Simulation summary

compound, system, method, remark, mean Cl-Si ICOHP for added chlorine bonded to 1 Si [eV], "⟨ICOBI⟩(Cl–Si), added Cl, CN_Si = 1"
Si(110)-H surface (one H on each top Si atom) at an adsorbed HCl coverage of 2.4 per nm², 1.25 nm² cell, r2SCAN+rVV10, "a rebuilt layer, which a real surface needn't reach; from a provisional projection", -6.95, 0.88